DFT results

[ωB97M-V//ωB97X-D3(BJ)] gaseous NiCl2(tmeda), name: dichloro(tetramethylethylenediamine)nickel: Ni 3d component of the MO emptied upon vertical ionization = 60 %, Cl 3p component of the MO emptied upon vertical ionization = 38 %, RMS radius of the orbital vacated by vertical ionization = 1.6 Å
[PW6B95-D3(BJ)//ωB97X-D3(BJ)] product complex in the Mo(SiH3)I3 + SiH3I silylation channel of the gas-phase MoI4 + Si2H6 reaction, triplet (remark: not checked against measurements): ΔH_298 with respect to the isolated reactants = 0.9 kJ mol⁻¹
[DFT-r2SCAN] amorphous phase of In-Ga-Zn-O with 1:3:6 cation stoichiometry, O atom (bonded to 2 Ga and 1 Zn; 2.84 Å from the defect) at an O vacancy (charge +2; the missing O was bonded to 1 Ga and 3 Zn; nearest metals Zn at 2.2 Å, Ga at 2.3 Å, Zn at 2.5 Å, Zn at 2.6 Å and Ga at 3.1 Å) (remark: not checked against measurements; a learned potential made the glass; includes a lasting rearrangement of the glass; without the cell's charged background, about 0.2 eV higher per unit of positive charge; with the core hole its sign may differ): initial-state O 1s core-level binding energy shift relative to the O average in the defect-free film = 0.70 eV, initial-state ΔBE(O 1s) vs. the same atom without the defect = 0.16 eV
[r²SCAN+rVV10] cluster of 4 iron atoms on an octahedrally coordinated (1T) PtSe2 monolayer (remark: this method missed its lab check; reactions weren't searched for, so a lower one may exist): ΔE (surface-bond-breaking vs lowest-energy intact configuration) = -5.29 eV
[TASK on r²SCAN geometries] GaP:Mg (F-43m, [Mg] = 1.5×10²¹ cm⁻³, 6.25% of the Ga sublattice), periodic array of neutral dopants, at the undoped r2SCAN lattice, no spin-orbit coupling (remark: not checked against measurements): E_VBM − E_F = 0.309 eV, ε_c − ε_F = 2.692 eV
[r²SCAN on r²SCAN+rVV10 geometries] hydroxylated m-HfO2(-111) with 2.3 terminal OH, 2.3 bridging OH and 2.3 H2O per nm², N atom (in C9H17N2Zr; bonded to 2 C and Zr; N-C 1.45 Å, N-Zr 2.10 Å) of the adsorbed product of the step O-H* + ZrCp(NMe2)3 → O-Zr(C5H5)(NMe2)2* + HNMe2, coverage 0.76 per nm² (remark: the product may have lower forms): Bader charge on N in the ground state = -1.28 e, net Bader charge of the core-ionized nitrogen atom, core-hole charge included = -1.20 e, increase in the adsorbate's Bader electron population with the core hole (an overestimate of the charge transfer) = 0.12
[r²SCAN+rVV10//rev-vdW-DF2] reaction AlH2(N(CH3)3)* → AlH2* + N(CH3)3* on Al/Cu-terminated θ-CuAl2(101) (remark: this method puts whole depositions too far uphill): ΔE of reaction with adsorbates at infinite separation = 0.10 eV
[DFT-r2SCAN] Ge at the Σ5 symmetric tilt grain boundary on the (210) plane with [001] tilt axis in fcc Rh, substituting for Rh 1.8 Å from the boundary plane, one solute atom per 0.81 nm² (remark: this method missed its lab check): solute segregation energy, referenced to a substitutional site in bulk Rh (negative values favour segregation) = -0.12 eV
[RPBE] diffusion of F along a Σ9 (221)[1-10] symmetrical tilt grain boundary in body-centred cubic W (remark: the same calculation in r2SCAN missed its lab check; may depend on the cell's width): relative energy of the substitutional F–vacancy pair on W sites, referenced to the most stable F state there = 0.57 eV, E(F_i) − E(most stable F state there) = 0.36 eV
[DFT-r2SCAN] NbSi2 [P6222], off-center N on Si's site (remark: not checked against measurements): formation energy relative to the most stable N site in the extreme Nb-rich limit, where a native defect has zero formation energy = 0.05 eV, formation energy relative to the most stable N site in the extreme Si-rich limit, where a native defect has zero formation energy = 3.12 eV, formation energy relative to the most stable N site, at the midpoint of the chemical potential range = 1.19 eV
[optB86b-vdW on r²SCAN geometries] CoSi2 (cobalt disilicide) [Fm-3m], substitutional Y impurity at the Si site (YSi), rich limits set by the pure elements or spontaneous vacancies, ignoring other compounds (remark: not checked against measurements): solution energy of Y under Co-rich conditions, relative to bulk Y = 1.07 eV, solution energy of Y under Si-rich conditions, relative to bulk Y = 1.74 eV
[DFT-r2SCAN] amorphous In-Zn-O with In:Zn = 1:3, Zn atom (bonded to 4 O; 2.76 Å from the defect) at an O vacancy holding one H (charge -1; as H on metal; the missing O was bonded to 1 In and 3 Zn; nearest metals Zn at 1.9 Å, Zn at 2.0 Å, Zn at 2.1 Å, In at 2.2 Å and Zn at 3.1 Å) (remark: such values missed their lab check; a learned potential made the glass; it may ionize in a larger cell; metals trap two of the electrons, and in HSE06 such forms are almost never as stable as charge +1): ⁶⁷Zn quadrupolar coupling constant C_Q = -23.0 MHz, EFG asymmetry parameter η = 0.59
[HSE06 on r²SCAN geometries] Ru atom dissolved interstitially in amorphous Sc2O3, charge +2, mean over cells (remark: not checked against measurements; a learned potential made the glass; an electronic state is unsure; a lower path may be missing; the glass settles at the lowest site, which raises the barrier): migration energy barrier to a distance of 10 Å, referenced to the lowest site = 3.13 eV
[rev-vdW-DF2] Ge(100)-(2×1) with 0.5 ML OH and 0.5 ML H (one of each on every dimer, OH all on one side of the row), band of the Hf-N stretch of N bonded to two C and Hf (mixed with the rock of CH3 bonded to N; symmetric N-C stretch of CH3 bonded to N; 2 modes per cell) at the reacting site after the step O-H* + Hf(NMe2)4 → O-Hf(NMe2)3* + HNMe2, 1.3 nm² cell (remark: the product may have lower forms): intensity-weighted mean harmonic frequency = 506 1/cm
[DFT-r2SCAN] O vacancy close to the SiO2/Si0.75Ge0.25(001) interface, with unstrained Si0.75Ge0.25, 3.1 Å into the amorphous SiO2 from interface 1, at a site bonded to 2 Si (remark: one site in one model; not converged with the cell's size; the same calculation in HSE06 missed its lab check): effective correlation energy U_eff at charge state +1 = -1.83 eV
[r²SCAN+rVV10//rev-vdW-DF2] (CH3)2NNH2* on hfac-precovered Ir(111) (1.9 hfac/nm²), 1.61 nm² cell, hfac: hexafluoroacetylacetonate (remark: the same calculation in rev-vdW-DF2 missed its lab check on clean surfaces): ΔE_ads (negative for stable adsorption) = -2.64 eV